Computed values

## NbW<sub>2</sub>VSi<sub>5</sub> [Cm]
PET-OMat-S (machine-learned potential) results
mean atomic volume: 14.2 Å³/atom